{"formula": "InGaWO6", "sg": "P-31c", "case": "-1% uniaxial strain along [0001]", "xc": "r2SCAN", "energy relative to the unstrained cell [meV/atom]": 0.663, "uniaxial stress, positive in tension [GPa]": -1.587}
{"formula": "ordered ZnSe0.2Te0.8", "sg": "Cm", "case": "+1% uniaxial strain along [001]", "xc": "CHGNet 0.3.0 (machine-learned potential)", "energy relative to the unstrained cell [meV/atom]": 0.266, "uniaxial stress, positive in tension [GPa]": 0.308}
{"formula": "Cd4HgSe2Te3", "sg": "R3m", "case": "+3.6% uniaxial strain along [11-20]", "xc": "PBEsol", "energy relative to the unstrained cell [meV/atom]": 4.821, "uniaxial stress, positive in tension [GPa]": 1.401}
{"formula": "Bi2WO6", "sg": "C2/m", "case": "-3% uniaxial strain along [010]", "xc": "r2SCAN", "remark": "doubtful", "energy relative to the unstrained cell [meV/atom]": 12.25}
{"formula": "Pb3ZrTi2O9", "sg": "Pm", "case": "+2.4% uniaxial strain along [001], other dimensions held", "xc": "PET-MAD-S 1.6 (machine-learned potential)", "energy relative to the unstrained cell [meV/atom]": 3.948, "uniaxial stress, positive in tension [GPa]": 3.352}
{"formula": "Nb5Mn", "sg": "P4/mmm", "case": "+1% uniaxial strain along [100]", "xc": "PET-OMat-S (machine-learned potential)", "energy relative to the unstrained cell [meV/atom]": 0.937, "uniaxial stress, positive in tension [GPa]": 1.722}
{"formula": "ordered Ge0.75Si0.25", "sg": "C2/m", "case": "+1.5% uniaxial strain along [100], other dimensions held", "xc": "Tersoff (force field)", "energy relative to the unstrained cell [meV/atom]": 2.575, "uniaxial stress, positive in tension [GPa]": 2.478}
{"formula": "RbSeO2F", "sg": "P2_1/m", "case": "+1.6% biaxial strain in the (001) plane", "xc": "MACE-MPA-0 (machine-learned potential)", "energy relative to the unstrained cell [meV/atom]": 1.252, "mean in-plane stress, positive in tension [GPa]": 0.527}
{"formula": "CdHgOTe", "sg": "P-4", "case": "+1.5% biaxial strain in the (001) plane, other dimensions held", "xc": "r2SCAN", "energy relative to the unstrained cell [meV/atom]": 3.964, "mean in-plane stress, positive in tension [GPa]": 1.793}
{"formula": "D019 MoCo3", "sg": "P6_3/mmc", "case": "-2% uniaxial strain along [1-100]", "xc": "SevenNet-0 (machine-learned potential)", "energy relative to the unstrained cell [meV/atom]": 3.144, "uniaxial stress, positive in tension [GPa]": -4.324}
{"formula": "Zn7CuO8", "sg": "P4/mmm", "case": "+2% biaxial strain in the (110) plane, other dimensions held", "xc": "SevenNet-l3i5 (machine-learned potential)", "energy relative to the unstrained cell [meV/atom]": 9.301, "mean in-plane stress, positive in tension [GPa]": 7.174}
{"formula": "NbSnSe4", "case": "sheet, +3% biaxial strain in its plane", "xc": "PET-OMat-S (machine-learned potential)", "energy relative to the unstrained cell [meV/atom]": 14.31, "mean in-plane stress, positive in tension [N/m]": 1.710}
{"formula": "niobium tetratelluride (NbTe4)", "sg": "P4/mcc", "case": "+0.75% uniaxial strain along [001]", "xc": "r2SCAN", "energy relative to the unstrained cell [meV/atom]": 0.445, "uniaxial stress, positive in tension [GPa]": 0.687}
{"formula": "C2H8FN4O4P", "sg": "Cc", "case": "-1% uniaxial strain along [001]", "xc": "rVV10", "energy relative to the unstrained cell [meV/atom]": 0.050, "uniaxial stress, positive in tension [GPa]": -0.152}
{"formula": "Sc5SiSe4S", "sg": "C2/m", "case": "-3% biaxial strain in the (001) plane", "xc": "PET-OMAD-S (machine-learned potential)", "energy relative to the unstrained cell [meV/atom]": 20.45, "mean in-plane stress, positive in tension [GPa]": -5.530}
{"formula": "21H-silicon carbide", "case": "+1.5% biaxial strain in the (0001) plane", "xc": "r2SCAN+D3(BJ)", "energy relative to the unstrained cell [meV/atom]": 8.803, "mean in-plane stress, positive in tension [GPa]": 8.918}
{"formula": "ZrSnS2Se2", "case": "freestanding sheet, -0.5% biaxial strain in its plane", "xc": "SevenNet-0 (machine-learned potential)", "energy relative to the unstrained cell [meV/atom]": 0.359, "mean in-plane stress, positive in tension [N/m]": -0.283}
{"formula": "La2CuIrAs2O2", "sg": "P-4m2", "case": "-4.5% biaxial strain in the (001) plane", "xc": "MACE-MPA-0 (machine-learned potential)", "energy relative to the unstrained cell [meV/atom]": 29.29, "mean in-plane stress, positive in tension [GPa]": -5.748}
{"formula": "Ag12CuAu", "sg": "Cmmm", "case": "-1% uniaxial strain along [100]", "xc": "SevenNet-l3i5 (machine-learned potential)", "energy relative to the unstrained cell [meV/atom]": 0.230, "uniaxial stress, positive in tension [GPa]": -0.407}
{"formula": "fcc gold", "case": "+2.4% uniaxial strain along [110]", "xc": "PBEsol", "remark": "doubtful: the k-mesh, or the interpolation on it, may be too coarse", "energy relative to the unstrained cell [meV/atom]": -1.296, "uniaxial stress, positive in tension [GPa]": 0.011}
{"formula": "alpha-carbon monoxide", "sg": "P2_13", "case": "-3.6% uniaxial strain along [001], other dimensions held", "xc": "r2SCAN+D4", "energy relative to the unstrained cell [meV/atom]": 1.939, "uniaxial stress, positive in tension [GPa]": -0.321}
{"formula": "Hf2Ge", "sg": "I4/mcm", "case": "-3% uniaxial strain along [110]", "xc": "PBEsol", "energy relative to the unstrained cell [meV/atom]": 12.04, "uniaxial stress, positive in tension [GPa]": -6.951}
{"formula": "UCo6Ge6", "sg": "P6/mmm", "case": "+2.4% uniaxial strain along [11-20], other dimensions held", "xc": "MACE-MPA-0 (machine-learned potential)", "energy relative to the unstrained cell [meV/atom]": 5.850, "uniaxial stress, positive in tension [GPa]": 5.585}
{"formula": "C5H13N3O3", "sg": "P-1", "case": "+1% biaxial strain in the (001) plane", "xc": "r2SCAN+rVV10", "energy relative to the unstrained cell [meV/atom]": 0.270, "mean in-plane stress, positive in tension [GPa]": 0.512}